Simulation summary

Q: What does GGA-PBEsol give for orthorhombic FeB [Pnma] (biaxially strained by -2% in the (010) plane)?
A: The net magnetic moment μ is 0.53 Bohr magnetons per atom.
In the lab, unstrained FeB (FeB type, Pnma) shows a saturation moment per atom of 0.56 μB (bulk magnetic measurements).

Task: estimate the GGA-PBE result for an atomically thin sheet of Cu2MnBr6 (biaxially strained in plane by +0.75%).
Answer: net magnetic moment μ 0.33 Bohr magnetons per atom

Q: What does GGA-PBE give for trigonal IrRhCo8 [P3m1] (biaxially strained by +1.5% in the (0001) plane, cell otherwise fixed)?
A: The net magnetic moment μ is 1.44 Bohr magnetons per atom.

Q: What does DFT-LDA give for hexagonal WTiS2Te2 [P-6m2]?
A: The net magnetic moment μ is 0.00 Bohr magnetons per atom.